Calculated properties

cobalt aluminide (space group No. 221), oxygen atoms inserted at random interstitial positions, concentration of 11.8 per 100 lattice sites, magnetic moments initialized parallel by PBEsol (remark: the interstitials may not be on their most stable site; not fully relaxed) -> shortest distance from O to the nearest O 2.33 Å, shortest distance from O to the nearest Al 1.76 Å, shortest distance from O to the nearest Co 1.84 Å, shortest distance from Al to the nearest Al 2.62 Å, shortest distance from Al to the nearest Co 2.21 Å, shortest distance from Co to the nearest Co 2.30 Å
monoclinic gallium oxide, Ge_Ga–N_O pair, energetically preferred configuration in each charge state by HSE06 (remark: not checked against measurements) -> relaxation volume (charge +1, Fermi level at the valence band top) 1.0 Å³, relaxation volume (charge +1, Fermi level at the conduction band bottom) 8.4 Å³
C dangling bond on a C adatom above a subsurface second-layer C, back-bonded to three Si, near the interface of SiO2 with the polar (0001) and (000-1) faces of 4H-SiC, 0.5 Å into the amorphous SiO2 from interface 1, the Si face, (0001), of 4H-SiC against SiO2, total charge 0, reaction: C• + HF → C-F + H by r2SCAN (remark: one path at one site in one model; an end point may not be fully relaxed; not checked against measurements) -> reaction energy from separated reactants to separated products 1.24 eV
decomposition of adsorbed CH2CH to adsorbed CH2 and adsorbed CH on the Rh(100) surface by r2SCAN+rVV10//rev-vdW-DF2 (remark: not checked against measurements) -> reaction energy (each species adsorbed separately) -0.52 eV
Cu substituting for Al at the Σ5 (210)[001] symmetric tilt grain boundary in CsCl-type RuAl, one solute atom per 1.19 nm² by RPBE (remark: not checked against measurements) -> Rice-Wang change in the work of separation per solute atom (negative if embrittling) (solute at its most stable site on either fracture surface) -0.21 eV
amorphous In-Ga oxide (In:Ga = 1:2), Ga atom (neighbours O at 1.81, 1.89 and 1.92 Å; H at 1.54 Å; nearest metal Ga at 2.93 Å; 1.54 Å from the defect) at an O vacancy with two H 3.5 and 4.1 Å away (charge 0; as two H on metals; the missing O was bonded to 1 In and 2 Ga; the metals nearest to the vacant site are Ga at 2.0 Å, In at 2.0 Å, Ga at 2.3 Å, In at 3.0 Å and In at 3.5 Å) by HSE06 ΔSCF on r2SCAN geometries (remark: not checked against measurements; a learned potential made the glass) -> core-level Ga 2p binding-energy shift (relative to its element's mean in the defect-free film) -0.21 eV
niobium nitride (space group No. 187), Zn_i by r2SCAN -> Bader charge of Zn 0.16 e, magnetic moment of Zn 0 μB, relaxation volume 15.8 Å³, shortest Zn-N distance 1.87 Å, shortest Zn-Nb distance 2.38 Å
ordered AlSb0.125As0.875 (space group No. 216), Mo_Al, ordered alloy, 16e site, first shell of 3 As and 1 Sb atoms, mean neighbour distance 2.49 Å by r2SCAN (remark: the spin is unsure) -> unpaired electrons (charge +1) 2, unpaired electrons (charge 0) 3, local moment on the Mo atom (charge +1, in its PAW sphere) 1.77 μB, local moment on the Mo atom (charge 0, in its PAW sphere) 2.32 μB
Si0.5Ge0.5(100) p(2×2) buckled-dimer surface with 6.5 H atoms nm⁻² adsorbed on the initially clean surface, removal of one surface atom as SiH4(g), 1.23 nm² supercell by HSE06//r2SCAN+rVV10 (remark: not checked against measurements; an upper bound; one random arrangement of the alloy) -> removal energy (at the easiest site found, with any ligands taken from the surface) 4.03 eV
bare (10-10) surface of GaN, ordered monolayer of the carboxylic acid C19H38O2 (R-COOH → RCOO* + H*, R = octadecyl, H* on a surface anion), coverage 3.04 molecules nm⁻², 1 per surface cell by rev-vdW-DF2 (remark: this kind of calculation missed its lab check; such changes were mostly too negative) -> change in work function on coating (the step in the vacuum level, with no band bending) -1.29 eV
hydroxylated (-111)-oriented monoclinic HfO2 surface with 2.3 × 10¹⁴ terminal and 2.3 × 10¹⁴ bridging OH per cm², band of the bend of CH bonded to two C and Hf (the 5th highest in wavenumber of 6 such; 4 modes per cell) at the reacting site after the step O-H* + HfCp2Cl2 → O-Hf(C5H5)2Cl* + HCl, 1.3 nm² surface cell by r2SCAN+rVV10 (remark: not checked against measurements; the product may have lower forms) -> infrared intensity (per cell, field normal to the surface) 3.0 km/mol
reaction HF* → F* + H* on Si-terminated PtSi(011) (axes b < a < c) precovered with 5.7 F per nm², supercell area of 1.58 nm² by optB88-vdW//rev-vdW-DF2 (remark: not checked against measurements; the surface itself rearranges; the layer rearranges into a lower form than its reference; an adsorbed state may be short-lived) -> reaction energy (each species adsorbed separately) -0.50 eV
wurtzite aluminum nitride (space group No. 186), Zr_Al–N_i pair, charge -1, spin 1/2, about C1 symmetry, nucleus: N with 2 Al at 1.78 to 1.89 Å and 1 Zr at 2.04 Å, part of the defect and with the most spin by PBEsol on HSE06 geometries (remark: this charge is never the stable one) -> isotropic ¹⁴N hyperfine coupling a 22.2 MHz, axial ¹⁴N hyperfine coupling b (A∥ = a + 2b) 18.7 MHz, quadrupole coupling eQVzz/h of ¹⁴N 3.08 MHz, net spin on the atom (in its Voronoi cell) 0.383 electrons
4H-SiC (space group P63mc), Mg on Si's site next to interstitial C, 4H polytype, charge -2, on the Si site with 4 C at 1.88 to 1.89 Å and the C site with 4 Si at 1.88 to 1.90 Å by r2SCAN (remark: such values missed their lab check) -> initial-state C 1s binding-energy shift from the perfect crystal (one atom 3.6 Å from the defect's centre) -0.94 eV, initial-state C 1s binding-energy shift from the perfect crystal (one atom 3.9 Å from the defect's centre) -0.49 eV
theta-alumina, F_O–Mg_Al pair, charge +1, spin 1/2, on the O site with 3 Al at a mean 1.83 Å and the Al site with 6 O at a mean 1.93 Å, about C1 symmetry, nucleus: O with 2 Al at 1.83 to 1.98 Å and 1 Mg at 2.10 Å, with the most spin by PBEsol on HSE06 geometries (remark: HSE06, which gave the structure, may spread the hole too far) -> isotropic ¹⁷O hyperfine coupling a -18.2 MHz, axial ¹⁷O hyperfine coupling b (A∥ = a + 2b) -65.8 MHz, quadrupole coupling eQVzz/h of ¹⁷O -6.02 MHz, net spin on the atom (in its Voronoi cell) 0.444 electrons
the gas-phase protolysis Pt(MeCp)(CH3)Cl2 + HCl → Pt(MeCp)Cl3 + CH4 by ωB97M-V//ωB97X-D3(BJ) -> Eckart tunneling factor at the highest transition state (100 °C) 1.1, Eckart tunneling factor at the highest transition state (200 °C) 1, Eckart tunneling factor at the highest transition state (300 °C) 1, Eckart tunneling factor at the highest transition state (400 °C) 1